Formula & System & Theory & Remark & ⁹¹Zr nuclear quadrupole coupling constant (NQCC) [MHz] \\
\hline
monoclinic zirconium oxide & nearest-neighbor Nb_Zr–V_O pair, charge +2, spin 1/2, on the O site with 3 Zr at a mean 2.09 Å, about C1 symmetry, nucleus: Zr with 6 O at 2.04 to 2.24 Å, 3.57 Å from the atom with the most spin & PBEsol on HSE06 geometries & not checked against measurements & -45.9 \\